{"formula": "N on O's site with added H near the interface of amorphous HfO2 on amorphous InGaZn4O7", "case": "2.7 Å into the amorphous InGaZn4O7 from interface 1", "xc": "DFT (r2SCAN)", "remark": "one site in one model; a metastable level in HSE06; the glass itself may hold the carrier; the passivant doesn't stay bonded at the defect; includes a wider rearrangement of the stack; an unsure charge correction; its depth differs with its charge; the same calculation in HSE06 missed its lab check", "(+5/+4) charge transition level above the VBM of amorphous InGaZn4O7 [eV]": 1.29}
{"formula": "substitutional zinc (Zn_Al) near the interface in an amorphous Al2O3-on-InGaZn4O7 stack, both layers amorphous", "case": "a-Al2O3 side, 0.9 Å from interface 2, site with 5 O nearest neighbors", "xc": "TASK", "remark": "one site in one model; the glass itself may hold the carrier; not converged with the cell's size; the same calculation in HSE06 missed its lab check", "(0/-1) charge transition level above the VBM of amorphous InGaZn4O7 [eV]": 0.23}